An In substitutional on Si (InSi) in 4H-CSi (space group P6_3mc, no. 186) (site 2b, first coordination shell 4 × C, average site–C distance 1.89 Å) was studied in HSE06, where its r_min(In–C), charge state q = 0 equals 2.11 angstrom, its In off-site displacement, q = 0 equals 0.02 angstrom, its r_min(In–C), charge state q = -1 equals 2.12 angstrom and its In off-site displacement, q = -1 equals 0.01 angstrom.